We ran r2SCAN ΔSCF on r2SCAN+rVV10 geometries on a Si atom (in a molecule with no bond to the surface; bonded to 4 O) of intact adsorbed Si(OEt)4 on SiO2 (amorphous, Si-CH3 coverage 4.1 nm⁻²) (coverage = 0.69/nm2) (remark: not checked against measurements; one small patch, and a learned potential made the glass) and found that its core-level Si 2p3/2 binding-energy shift (relative to Si bonded to 4 O in gaseous Si(OEt)4) is -0.62 eV, its initial-state part of the Si 2p3/2 shift (relative to Si bonded to 4 O in gaseous Si(OEt)4) is -0.02 eV and its final-state (screening) part of the Si 2p3/2 shift (relative to Si bonded to 4 O in gaseous Si(OEt)4) is -0.60 eV.
We ran HSE06 ΔSCF on r2SCAN+rVV10 geometries on a Si atom (bonded to 3 H and N) of intact adsorbed SiH3(NiPr2) on amorphous HfO2 with 6.7 OH per nm² (coverage 0.84 per nm²) (remark: not checked against measurements; one small patch, and a learned potential made the glass) and found that its Si 2p3/2 binding energy shift relative to Si bonded to 3 H and N in gas-phase SiH3(NiPr2) is -0.72 eV.
When a Si atom (in H5Si2; bonded to 2 H and Si, and to O of the surface) of reacted Si2H6 (split into H5Si2 (on O) and H (on Al)) on bare α-Al2O3(0001) (coverage 0.73 per nm²) is calculated with HSE06 ΔSCF on r2SCAN+rVV10 geometries (remark: not checked against measurements; other products may be lower), the Si 2p3/2 CLS vs. the Si site with 3 H and one Si as bonded neighbors in gas-phase Si2H6 is 0.46 eV.
We ran RPBE ΔSCF on r2SCAN+rVV10 geometries on a Si atom (bonded to 2 Cl, and to 3 Ru of the surface) of intact adsorbed SiCl2 on clean Ru(0001) surface (coverage = 0.99/nm2) (remark: not checked against measurements; at best metastable, as a reacted form is lower) and found that its XPS chemical shift of Si 2p3/2 vs. Si bonded to 2 Cl in SiCl2(g) (adsorbate-free surface work function added) is -4.12 eV.
When a Si atom (in C3H9Si; bonded to 3 C, and to Si of the surface) of the adsorbed product of the step Si-H* + SiMe3(NMe2) → Si-SiMe3* + HNMe2 on Si(111), with one H on each top Si atom (coverage 0.87 per nm²) is calculated with HSE06 ΔSCF on r2SCAN+rVV10 geometries (remark: not checked against measurements; the product may have lower forms), the Si 2p3/2 core-level shift (CLS) referenced to Si with one N and 3 C neighbors in the free SiMe3(NMe2) molecule is -1.30 eV.
We ran RPBE ΔSCF on r2SCAN+rVV10 geometries on a Si atom (bonded to 2 H, and to 2 Ru and 2 Al of the surface) of intact adsorbed SiH3 on bare RuAl(110) (coverage 1.00 per nm²) (remark: not checked against measurements; partly dissociated, with a bond stretched by over 18%; at best metastable, as a reacted form is lower) and found that its XPS chemical shift of Si 2p3/2 vs. Si bonded to 4 H in SiH4(g) (adsorbate-free surface work function added) is -3.03 eV.
When a Si atom (in C2H6Si; bonded to 2 C, and to 2 Ir of the surface) of the adsorbed product of the step SiMe3* → SiMe2* + Me* (earlier: SiMe3(NMe2) dissociates at its bond to NMe2) on clean Ir(111) surface (coverage = 0.98/nm2) is calculated with r2SCAN ΔSCF on r2SCAN+rVV10 geometries (remark: not checked against measurements; the product may have lower forms), the core-level Si 2p3/2 binding-energy shift (relative to Si bonded to N and 3 C in gaseous SiMe3(NMe2), after adding the adsorbate-free surface's work function) is -1.13 eV, the initial-state part of the Si 2p3/2 shift (relative to Si bonded to N and 3 C in gaseous SiMe3(NMe2), after adding the adsorbate-free surface's work function) is 1.91 eV and the final-state (screening) part of the Si 2p3/2 shift (relative to Si bonded to N and 3 C in gaseous SiMe3(NMe2), after adding the adsorbate-free surface's work function) is -3.04 eV.
We ran r2SCAN ΔSCF on r2SCAN+rVV10 geometries on a Si atom (in SiH2; bonded to 2 H, and to N of the surface) of the adsorbed product of the step N-SiH3* + H → N-SiH2* + H2 (earlier: SiH3(NiPr2) binds at N-H and loses NiPr2 as HNiPr2) on β-Si3N4 (0001) with surface densities of 6.0 nm⁻² for NH2 and 6.0 nm⁻² for NH (coverage = 0.67/nm2) (remark: not checked against measurements; the product may have lower forms; less sure, as electrons probably drifted into a level that the hole pulls down) and found that its Si 2p3/2 binding energy shift relative to Si bonded to 3 H and N in gas-phase SiH3(NiPr2) is -1.68 eV and its final-state (screening) part of the Si 2p3/2 shift (relative to Si bonded to 3 H and N in gaseous SiH3(NiPr2)) is -1.41 eV.